Crystal; Space group; System; Functional; H–S bond length at the defect (64-site supercell, single k-point) [Å]; ⟨d(Na–S)⟩ (defect Na, 3 neighbors, 64-site cell, 1 k-point) [Å]
zinc-blende ZnS; F-43m; Na on Zn's site next to interstitial H, charge 0, C3v symmetry; RPBE at r2SCAN's lattice; 1.357; 2.525